First-principles data

We ran r²SCAN+rVV10 on one NH3 molecule in low-density amorphous SiO₂ (guest at the saddle point in one glass model's migration bottleneck, inside a ring with 9 Si and 9 O members, centred 2.26 Å from the nearest atom before gas insertion, tightest contact H to O 2.16 Å) (remark: the glass is a bond-switching model; a lower path may be missing) and found that its QTAIM charge of the molecule is 0.01 e, its maximum intramolecular bond distance is 1.017 Å, its maximum atomic displacement of the glass is 0.31 Å and its glass strain energy is 0.33 eV.

When SiGe cluster model Si(GeH₃)₃-H undergoing Si-H oxidation by H₂O₂ in water (microsolvated by 3 additional H2O, c(etchant) = 1 mol/L, oxidation in multiple steps) is calculated with LC-ωPBE-D3(BJ)/SMD//B3LYP-D4 (remark: this method missed its lab check; the change with temperature is unreliable), the log10 of the reaction rate per bond in 1/s from the Eyring equation at 80 °C with 1 M etchant is -13.4.

We ran transition-state theory on optB88-vdW//r²SCAN+rVV10 on the reaction NH2* + aniline → NHPh* + NH3 on NH₂/OH/NH-terminated amorphous Si₂N₂O (1.7, 3.4 and 3.4 groups/nm², respectively) (supercell area 1.18 nm², p_gas = 10 Pa) (remark: r2SCAN+rVV10 missed its lab check on sticking probabilities; a lower path may exist; its edge-sharing tetrahedra may be unusually reactive; one patch of a glass that a learned potential made; the slab has a lower form) and found that its log10 of the net turnover frequency in s⁻¹ at 150 °C, neglecting competing reactions is -10.2, its log10 of the net turnover frequency in s⁻¹ at 250 °C, neglecting competing reactions is -8.6, its log10 of the net turnover frequency in s⁻¹ at 350 °C, neglecting competing reactions is -7.5 and its log10 of the net turnover frequency in s⁻¹ at 450 °C, neglecting competing reactions is -6.6.

When an isolated Ga atom dissolved in a-SiOC (9% C, no H) (+1 charge state, Fermi level at the middle of the gap, averaged over supercells using the most stable site in each) is calculated with HSE06 on r²SCAN geometries (remark: not checked against measurements; the glass is a bond-switching model), the solution energy relative to a free gallium atom is -1.89 eV.

When atomic O adsorbed on Rh(211) precovered with 1.7 hfac per nm² (1.78 nm² cell, hfac: hexafluoroacetylacetonate) is calculated with RPBE//rev-vdW-DF2 (remark: the same calculation in rev-vdW-DF2 missed its lab check on clean surfaces; the search may have missed a lower arrangement of the layer), the ΔE_form (ref. H₂O(g) and H₂(g)) is 0.39 eV.

When a N substitutional paired with a C vacancy in C [Fd3̄m] (charge -2, spin 1/2, about Cs symmetry, nucleus: C with 4 C at 1.49 to 1.55 Å, 1.49 Å from the atom with the most spin, mean of 2 alike) is calculated with r²SCAN on HSE06 geometries (remark: in a test radical the isotropic part was over 25% off the all-electron value), the A_iso(¹³C) is -16.3 MHz and the b(¹³C) (where A∥ = a + 2b) is 0.85 MHz.

We ran r²SCAN-D4//ωB97X-D3(BJ) on the gas-phase dissociation GaCl3(NMe3) → GaCl2(NMe3) + Cl (remark: not checked against measurements) and found that its bond cleavage energy at 0 K is 4.47 eV.

When an isolated system of one neutral sodium atom and one neutral sulfur atom (state: lowest found, energy reference: free atoms) is calculated with scalar-relativistic r²SCAN (remark: not checked against measurements), the E_int at R = 0.125 Å is 9074.0 eV, the E_int at R = 0.15 Å is 6689.1 eV, the E_int at R = 0.2 Å is 3939.0 eV, the E_int at R = 0.25 Å is 2477.6 eV, the E_int at R = 0.3 Å is 1648.2 eV and the E_int at R = 0.35 Å is 1155.6 eV.